r2SCAN+D3(BJ) run on Ba2Au2Sn [Immm] finished: electronic DOS in a window of about ±0.2 eV centered on the Fermi energy = 0.279 states/eV per atom
PBEsol run on CdI₃ [C2], Cl at the I position (site 2 of 4), sublattice concentration 1/36 finished: calculated widest DOS gap near the Fermi level EF = 1.567 eV, calculated ε(lowest unoccupied) − ε(highest occupied) = 1.567 eV
r²SCAN run on NbMo₃Cu₂Al₆ [P3m1] finished: formation energy per atom = -0.31 eV/atom
PBEsol+DMFT run on Mg₂Cd₃S₄Se [R3m], Mn at the Cd position (site 3 of 3), doped with 8.33% manganese finished: maximum long-time d-shell magnetic moment in the paramagnetic phase = 4.806 μ_B, max. instantaneous d moment = 4.826 μ_B
EAM (force field) run on Pt₃TiNi₂Al₉ [R3] finished: maximum phonon frequency at Γ (simulation cell) = 345.2 cm⁻¹
PBEsol run on V3Cr2Al2 [R-3m] finished: unit cell dimension a = 4.217 Å, c = 17.70 Å
LDA run on Ga₃Al₂PAs₄ [Cm] finished: harmonic average of the effective mass of holes over crystal directions = 0.163 m_e
r²SCAN run on HfNi₂Si₂ [P4/nmm], (100) surface plane, 3.7 Å thick layer finished: surface energy per unit area = 2.03 J m⁻²
r²SCAN run on β-LiSn, neutral missing Sn atom (site 1 of 2), supercell of 24 atoms finished: electronic DOS in a window of about ±0.4 eV centered on the Fermi energy = 0.301 states/eV per atom
r²SCAN run on ZrCoNiSn [F4̄3m], Ir at the Co position, sublattice concentration 1/8 finished: relative change in volume per atom = 1.170 %
WC run on SrMg2In6 [Immm], (100) surface, 8.9 Å film (remark: doubtful: it includes the strain energy of another functional's geometry) finished: surface energy per unit area = 0.72 J m⁻²
MS-B86bl run on Sr₂Zn₂Sb₂O [P6₃/mmc], neutral Sr self-interstitial, 42-atom host supercell, chemical potentials taken from the elemental phases (remark: doubtful: it includes the strain energy of another functional's geometry) finished: formation energy E_f = 2.19 eV